rhombohedral LaTl<sub>2</sub>RbCl<sub>6</sub> (R3) was studied in DFT-HSE06, where its calculated smallest valence-to-conduction band separation at the same k-point equals 5.45 eV, its bandgap calculated with spin–orbit coupling (SOC) equals 4.90 eV and its calculated smallest direct gap including spin–orbit coupling (SOC) equals 5.04 eV.
tetragonal TcLi<sub>2</sub>O<sub>4</sub> (I-42d) was studied in DFT-HSE06, where its calculated smallest valence-to-conduction band separation at the same k-point equals 1.60 eV.
Within GW (G0W0 from r2SCAN), monoclinic AgPS<sub>3</sub> (C2/m) is found to have a calculated smallest valence-to-conduction band separation at the same k-point of 3.02 eV, a quasi-particle pole strength at the valence band top of 0.76, a Z(CBM) of 0.77, a bandgap calculated with spin–orbit coupling (SOC) of 2.70 eV and a calculated smallest direct gap including spin–orbit coupling (SOC) of 3.01 eV.
RbAuSe2 (P4/mbm) was studied in r2SCAN+rVV10, where its calculated smallest valence-to-conduction band separation at the same k-point equals 1.46 eV and its bandgap calculated with spin–orbit coupling (SOC) equals 1.10 eV.